Computed values

Hg5SSeTe3 (space group Cm), neutral Hg vacancy (next to 4 Te), 30-atom cell; r2SCAN (remark: doubtful: the moment doesn't fit the electron count, so bands are partly filled on this k-mesh); total spin magnetic moment of the cell 0.658 μB; maximum local spin moment 0.050 μB
rhombohedral Mg₂Cd₂SeTe₃ (space group R3m, no. 160), Sb_Te (site 1 of 3), 1-in-12 replacement; r2SCAN (remark: doubtful: the moment doesn't fit the electron count, so bands are partly filled on this k-mesh); total spin magnetic moment of the cell 0.779 μB; maximum local spin moment 0.190 μB